DFT results

- sodium strontium uranium sulfide Na2Sr2US6 (space group #12): r²SCAN+rVV10 quadrupole coupling size (Sr) 25.8 MHz, highest NQR line (Sr) 4.30 MHz, field gradient Vzz (U) 4.73 ×10²¹ V/m², field gradient's asymmetry (U) 0.56
- lanthanum nickel zinc nitride LaNiZnN (space group #129): r2SCAN quadrupole coupling size (Ni) 4.96 MHz, highest NQR line (Ni) 2.48 MHz, field gradient Vzz (Zn) 2.50 ×10²¹ V/m², field gradient's asymmetry (Zn) 0.00, quadrupole coupling size (Zn) 7.37 MHz, highest NQR line (Zn) 2.21 MHz